| compound | symmetry | method | result |
|---|---|---|---|
| Y$_3$Mg$_3$PtCuAu | No. 174 | DFT-r2SCAN | yttrium 4d density of states at the Fermi energy per eV per yttrium atom 1.21; platinum 5d density of states at the Fermi energy per eV per platinum atom 0.14; copper 3d density of states at the Fermi energy per eV per copper atom 0.079; gold 5d density of states at the Fermi energy per eV per gold atom 0.069 |
| Pd$_2$CrSe$_4$ | No. 91 | DFT-r2SCAN | Pd 4d orbital occupancy per atom 8.9; Pd 4d-band center vs. E$_F$ (occupied states) -3.21 eV; Cr 3d orbital occupancy per atom 4.8; Cr 3d-band center vs. E$_F$ (occupied states) -2.24 eV; Se 4p orbital occupancy per atom 4.4; Se 4p-band center vs. E$_F$ (occupied states) -3.52 eV |